First-principles data

Task: estimate the one-shot HSE06 on r2SCAN+rVV10 orbitals and geometries result for a polar o-phase (Pca21) ZrO2 (001) film with 6 layers of metal ions and vacuum on both sides (polar axis c, 1×2 cell, with 1 × (F⁻ added on the positive face and O replaced by F on the negative face) per 53 Å² cell) (remark: this method missed its lab check; the k-mesh can miss a band edge).
Answer: ionisation energy (from the bulk band edge, polarization's positive face) 8.98 eV and ionisation energy (from the bulk band edge, polarization's negative face) 8.52 eV

Task: estimate the r²SCAN result for Al at the Ga position (AlGa) in IGZO (P2/m) (Ga and Zn ordered in rows, charge 0, Cs symmetry, atom: the defect's Al, with 5 O as neighbours).
Answer: on-site force constant (stiffest axis, with all other atoms held) 25.5 eV/Å², on-site force constant (middle axis, with all other atoms held) 24.4 eV/Å² and on-site force constant (softest axis, with all other atoms held) 12.3 eV/Å²

Task: estimate the HSE result for Zn at the Si position (ZnSi) in sinoite (disilicon dinitride oxide) (charge -1, spin 1/2, about C1 symmetry, nucleus: Si with 1 O at 1.62 Å and 3 N at 1.71 to 1.73 Å, 1.73 Å from the atom with the most spin, the higher in isotropic coupling's size of 2 such).
Answer: net spin on the atom (in its Voronoi cell) -0.001 electrons, net s spin on the atom (in its PAW sphere) -0.003 electrons, net p spin on the atom (in its PAW sphere) -0.008 electrons and net d spin on the atom (in its PAW sphere) 0.004 electrons

Task: estimate the r2SCAN-D4//ωB97X-D3(BJ) result for the gas-phase dissociation CoCp(C2H4) → CoCp + C2H4 (remark: not checked against measurements).
Answer: bond dissociation energy at 0 K 2.22 eV

Task: estimate the CCSD(T)//ωB97X-D3(BJ) result for the unimolecular decomposition of PH2(SiH3)(g) to PH(SiH3)(g) and H(g) (remark: not checked against measurements).
Answer: bond dissociation energy at 0 K 3.45 eV

Q: What does r2SCAN+rVV10 give for the reaction Si-N + H2 → Si-H + H-N of one molecule with one Si-N bond in amorphous SiBCN with 8 at.% H (Si28B24N54C8H10 model) (at one 1.74 Å bond picked as typical, with the attacked Si bonded to 4 N, and the leaving N to 1 B and 2 Si at angles of 116° and 121° to the bond, at the transition state) (remark: the glass is a bond-switching model; other bonds change too; the attacked bond doesn't fully break)?
A: The Bader charge of the attacked Si is 3.08 e, the Bader charge of the leaving N is -2.12 e, the Bader charge of the molecule's attacking H is -0.57 e and the Bader charge of the transferred H is 0.38 e.

Task: estimate the ωB97M-V/SMD//B3LYP-D4 result for the aqueous-phase Si-H cleavage reaction between HF and the Si(GeH3)2(SiH3)-H cluster representing SiGe (3 further explicit waters, etchant at 1 mol/L, associative path) (remark: this method missed its lab check; in ωB97M-V/SMD it lies below a neighboring minimum, so is no barrier from that side).
Answer: Gibbs energy of the first transition state relative to the separated reactants (Si-F forms and 2 H transfers, 25 °C) 79.9 kJ/mol

Task: estimate the ωB97M-V/C-PCM//B3LYP-D4 result for the aqueous cleavage of the B-N bond of B(OH)2-NHBH2 (a cluster model of boron nitride) by HF with H3O⁺ (3 further explicit waters, etchant at 1 mol/L, its parts already together, associative path) (remark: this method missed its lab check).
Answer: Gibbs energy of the reactant complex relative to the separated reactants (25 °C) 21.6 kJ/mol, Gibbs energy of the first transition state relative to the separated reactants (B-F forms and H transfer, 25 °C) 63.7 kJ/mol, Gibbs energy of the first intermediate relative to the separated reactants (adduct, 25 °C) 47.5 kJ/mol, Gibbs energy of the second intermediate relative to the separated reactants (adduct, 25 °C) 21.4 kJ/mol, Gibbs energy of the third transition state relative to the separated reactants (H transfer, 25 °C) 58.0 kJ/mol and Gibbs energy of the third intermediate relative to the separated reactants (adduct, 25 °C) 40.8 kJ/mol